First-principles data

Q: What does ωB97X-D3(BJ) give for gaseous Ta(NtBu)(NEt2)2 (name: (tert-butylimido)bis(diethylamido)tantalum)?
A: The Ta Hirshfeld charge is 0.50 e, the tert-butylimide ligand charge (Hirshfeld) is -0.32 e, the least positive Hirshfeld charge on one diethylamido ligand is -0.12 e, the most positive Hirshfeld charge on one diethylamido ligand is -0.07 e, the Hirshfeld ρ$_s$(Ta) is 0.96 and the Hirshfeld spin population on the NtBu ligand is 0.00.

Q: What does ωB97X-D3(BJ) give for gaseous Ta(OMe)2⁻ (triplet, anion of: dimethoxotantalum) (remark: a ground state's spin is unsure)?
A: The Ta Hirshfeld charge is -0.31 e, the net charge of each methoxo ligand from Hirshfeld analysis is -0.35 e, the Hirshfeld ρ$_s$(Ta) is 2.01 and the Hirshfeld spin population ρ$_s$ of each OCH₃ ligand is -0.01.

Q: What does ωB97X-D3(BJ) give for gaseous TaFCl2⁺ (doublet, cation of: dichlorofluorotantalum)?
A: The Ta Hirshfeld charge is 0.99 e, the F Hirshfeld charge is -0.12 e, the Hirshfeld charge on each Cl atom is 0.07 e, the Hirshfeld ρ$_s$(Ta) is 0.99, the Hirshfeld ρ$_s$(F) is 0.00 and the Hirshfeld spin population ρ$_{spin}$ of each Cl is 0.00.

Q: What does ωB97X-D3(BJ) give for gaseous TaOBr (name: bromooxotantalum) (remark: a ground state's spin is unsure)?
A: The Ta Hirshfeld charge is 0.56 e, the O Hirshfeld charge is -0.38 e, the Br Hirshfeld charge is -0.17 e, the Hirshfeld ρ$_s$(Ta) is 1.94, the Hirshfeld ρ$_s$(O) is -0.01 and the Hirshfeld ρ$_s$(Br) is 0.07.

Q: What does ωB97X-D3(BJ) give for gaseous Ta(NtBu)Cl3 (name: (tert-butylimido)trichlorotantalum)?
A: The Ta Hirshfeld charge is 0.61 e, the tert-butylimide ligand charge (Hirshfeld) is -0.15 e and the Hirshfeld charge on each Cl atom is -0.15 e.

Q: What does ωB97X-D3(BJ) give for gaseous TaF5(C2H4)⁺ (doublet, in loosely held pieces, cation of: (ethylene)pentafluorotantalum) (remark: DFT may falsely share the charge between the ion's pieces)?
A: The Ta Hirshfeld charge is 1.10 e, the least positive fluorine partial atomic charge (Hirshfeld) is -0.18 e, the max. Hirshfeld charge on one F atom is -0.16 e, the Hirshfeld ρ$_s$(Ta) is 0.01, the lowest Hirshfeld spin population among the fluorine atoms is 0.00 and the maximum Hirshfeld net spin (α − β) at any one fluorine centre is 0.09.

Q: What does ωB97X-D3(BJ) give for gaseous Ta(NtBu)F2⁻ (singlet, anion of: (tert-butylimido)difluorotantalum)?
A: The Ta Hirshfeld charge is 0.15 e, the tert-butylimide ligand charge (Hirshfeld) is -0.53 e and the Hirshfeld charge on each F atom is -0.31 e.

Task: estimate the ωB97X-D3(BJ) result for gaseous TaCl4(dmp) (name: tetrachloro(3-dimethylaminopropyl)tantalum).
Answer: Ta Hirshfeld charge 0.58 e, least positive chlorine partial atomic charge (Hirshfeld) -0.19 e, max. Hirshfeld charge on one Cl atom -0.13 e and Hirshfeld charge on the 3-dimethylaminopropyl ligand 0.07 e